Computed values

Within LAK on r2SCAN geometries, SnO2 (space group P42/mnm) with 2.08% of the Sn atoms replaced by Ce (5.7×10²⁰ cm⁻³) (periodic neutral impurities, r2SCAN lattice of the undoped host, spin-orbit coupling neglected) (remark: not checked against measurements) is found to have a number of delocalized host-band carriers per dopant atom of 0.00.
Within CCSD(T)//ωB97X-D3(BJ), dissociative electron ionisation of an isolated NClBr molecule giving neutral NBr, Cl⁺ and 2 outgoing electrons (remark: not checked against measurements) is found to have a thermodynamic energy threshold E_thr at 0 K of 14.90 eV.
scission of surface-bound Mo(CH2CHCH2)3 into surface-bound Mo(CH2CHCH2)2 and CH2CHCH2 on Mo(110) was studied in harmonic transition-state theory on RPBE//rev-vdW-DF2, where its log10 of the forward rate constant in s⁻¹ at 200 °C equals 12.0, its log10 of the forward rate constant in s⁻¹ at 300 °C equals 12.1, its log10 of the forward rate constant in s⁻¹ at 400 °C equals 12.2 and its log10 of the reverse rate constant in s⁻¹ at 300 °C, per site at unit coverages equals 3.2.
Within r²SCAN, the Zr-As pair (Zr(Si)–As(Si)) in alpha-quartz SiO2 [P3_221, #154] (defect charge of +1) is found to have a q_Bader(O) for one atom 0.7 Å from the defect center of -1.18 e, a q_Bader(O) for one atom 2.3 Å from the defect center of -1.33 e, a q_Bader(O) for one atom 2.6 Å from the defect center of -1.43 e, a q_Bader(O) for one atom 2.8 Å from the defect center of -1.33 e, a q_Bader(O) for one atom 2.9 Å from the defect center of -1.43 e and an O QTAIM charge (single atom, 3.0 Å from the defect centre, lower-valued of 2 site types there) of -1.62 e.
the gas-phase reaction SiH3(NHEt) → SiH2 + EtNH2 was studied in transition-state theory on CCSD(T)//PBE0-D3(BJ) (remark: not checked against measurements), where its common logarithm of the unimolecular rate coefficient in the high-pressure limit (s⁻¹), 200 °C equals -19.1, its common logarithm of the unimolecular rate coefficient in the high-pressure limit (s⁻¹), 300 °C equals -13.4 and its common logarithm of the unimolecular rate coefficient in the high-pressure limit (s⁻¹), 400 °C equals -9.5.
The O-H pair (O(i)–H(i)) in baddeleyite-type HfO2 (q = +1, 3-coordinate O site, point group C1) was studied in RPBE at r2SCAN's lattice, where its H-O bond distance at the defect site equals 0.981 Å, its H...O separation between the hydrogen of the defect and the closest acceptor it points towards equals 1.888 Å and its O–O bond length at the defect equals 1.506 Å.
Within ωB97X-D3(BJ), gaseous CdMe⁻ (singlet, anion of: methylcadmium) is found to have a Hirshfeld partial charge on cadmium of -0.46 e and a methyl ligand charge (Hirshfeld) of -0.54 e.
Within r2SCAN+rVV10, the reaction Ti-O + HF → Ti-F + H-O of one molecule with one Ti-O bond in vitreous TiO2 (at the saddle point, for one site chosen for a low-lying TS (bond length 1.78 Å, attacked Ti neighbors: 5 O, leaving O neighbors: 2 Ti, Ti–O–Ti angle: 131°)) (remark: a learned potential made the glass; other bonds change too; the attacked bond doesn't fully break) is found to have a ν_imag (rest of the glass frozen) of 344 cm⁻¹, a d(Ti–O) between the attacked and leaving atoms of 1.87 Å, an internuclear distance r between the attacked titanium and the fluorine of the attacking molecule of 2.46 Å, a separation of the migrating hydrogen from the molecule-derived fluorine of 1.16 Å and a distance d(O–H) between the leaving and transferred atoms of 1.21 Å.